DFT results

When SnMgF₄ in C2 is calculated with r2SCAN+rVV10, the theoretical E_g (direct) is 3.84 eV and the theoretical electronic band gap E_g with SOC included is 3.77 eV. When PdRu₂Ta in P4/mmm is calculated with DFT-r2SCAN, the L* (CIELAB colour) is 83, the redness (a*) is -1, the b* coordinate in CIELAB colour space is -1 and the chroma (C*_ab) is 2. We ran DFT-HSE06 on Au₂CuF₈ in P1̄ and found that its max abs(m) in Cu atomic spheres is 0.82 μ_B. When BaPbO2 in P21/c is calculated with DFT-r2SCAN, the electron effective mass m* is 0.45 m0. We ran DFT-r2SCAN on Y₄AsSe₃ in I4/mmm and found that its ħω_p is 5.03 eV, its √⟨v_F²⟩ is 7.53 ×10⁵ m/s, its resistivity–mean free path product (ρλ) is 15.8 ×10⁻¹⁶ Ω m², its minimum plasma energy ħω_p is 3.64 eV, its maximum plasma energy ħω_p is 5.59 eV and its ρλ product along the best axis is 13.1 ×10⁻¹⁶ Ω m². We ran DFT-r2SCAN on Tc₅Si₃ in I4/mcm and found that its real relative permittivity (n² − k²) at 633 nm is 3.2 and its ε″(633 nm) is 24. When InPt₆Ba₂Si in C2/m is calculated with DFT-r2SCAN, the ΔH_f is -0.79 eV per atom. When K2Yb2BiP in P4mm is calculated with r2SCAN+rVV10, the ΔH_f is -0.85 eV per atom. We ran r2SCAN+rVV10 shifted to the HSE06 gap on C₁₇H₁₂Cl₂FeO in P1̄ and found that its long-wavelength limit of the optical refractive index n_∞ is 1.85, its high-frequency relative permittivity is 3.43, its RI at 589 nm is 1.90, its Δn(λ → ∞) is 0.212, its optical anisotropy Δn (589 nm) is 0.251 and its ν_d is 21. We ran DFT-r2SCAN on InRuCo₂C in P4/mmm and found that its shortest Co–C bond length is 1.94 angstrom, its shortest Ru–C bond length is 2.01 angstrom and its shortest Ru–In bond length is 2.74 angstrom. We ran r2SCAN+rVV10 on UBa₂K₃Te₆ in C2/m and found that its shortest U–Te bond length is 3.02 angstrom, its shortest Ba–Te bond length is 3.45 angstrom and its shortest K–Te bond length is 3.45 angstrom. When Rb2KAgF6 in I4/m is calculated with DFT-r2SCAN, the number of 4p electrons per rubidium atom in filled states is 6.0, the band center ε_4p − E_VBM of occupied Rb states is -8.16 eV, the number of 3p electrons per potassium atom in filled states is 6.0, the band center ε_3p − E_VBM of occupied K states is -10.39 eV, the number of 4d electrons per silver atom in filled states is 8.9 and the band center ε_4d − E_VBM of occupied Ag states is -3.49 eV. We ran DFT-r2SCAN on Pd₇Ca₃Ge₄ in C2/m and found that its shortest Pd–Ge bond length is 2.49 angstrom, its shortest Ca–Ge bond length is 2.99 angstrom and its shortest Ca–Pd bond length is 2.99 angstrom. We ran r2SCAN+U on K6CuSi2O8 in P-1 and found that its net magnetization is 0.00 μB per atom. We ran DFT-r2SCAN on Mn₂NbTa in P4/mmm and found that its total DOS at the Fermi energy calculated with SOC is 0.25 per eV per atom and its cohesive energy with SOC is 5.14 eV per atom. We ran DFT-r2SCAN on Ni₄Y₃Gd in Pm and found that its ΔH_f is -0.36 eV per atom. We ran r2SCAN+rVV10 on Ba₄PI₃ in Cmmm and found that its imaginary dielectric function ε_2 (interband only) at 3 eV is 2.3 and its imaginary dielectric function ε_2 (interband only) at 5 eV is 3.0. We ran DFT-HSE06 on VHfO₄ in C2/m and found that its max abs(m) in V atomic spheres is 0.73 μ_B. We ran DFT-r2SCAN on AlPdZr₄ in I422 and found that its real relative permittivity (n² − k²) at 633 nm is -6.1 and its ε″(633 nm) is 19. When Rh₅NiMg₄ in P4/mmm is calculated with DFT-r2SCAN, the theoretical energy band gap is 0.00 eV. We ran DFT-r2SCAN on WCa₂SrO₆ in R3 and found that its energy separation ΔE to the next valence band is 0.04 eV. We ran r2SCAN+rVV10 on AgSbTe in C2/m and found that its second-order elastic constant C11 is 42.2 GPa, its second-order elastic constant C12 is 17.0 GPa, its second-order elastic constant C13 is 28.5 GPa, its second-order elastic constant C22 is 90.7 GPa, its second-order elastic constant C23 is 30.0 GPa and its second-order elastic constant C33 is 68.2 GPa. When V2IrSi in Immm is calculated with DFT-r2SCAN, the reflectivity at 450 nm is 56 %, the reflectivity at 550 nm is 55 %, the reflectivity at 633 nm is 57 % and the reflectivity at 650 nm is 57 %. We ran DFT-r2SCAN on NiTi₂Zr in Cmcm and found that its V/N is 16.9 A^3/atom.